Computed values

cubic TiTaMoRh (F-43m, no. 216), iron at the molybdenum position, 1 in 8
functional: DFT-PBEsol
unit-cell edge length a: 6.242 Å
doped-site bond distance d_avg, averaged over the 8 nearest neighbours: 2.680 Å
lattice volume change on a per-atom basis: -0.765 %

EuFe2Si2 (I4/mmm), La substituting for Eu, 1 in 5
functional: DFT-PBEsol
unit-cell edge length a: 3.952 Å
unit-cell parameter c: 9.736 Å
doped-site bond distance d_avg, averaged over the 16 nearest neighbours: 3.126 Å
lattice volume change on a per-atom basis: 1.049 %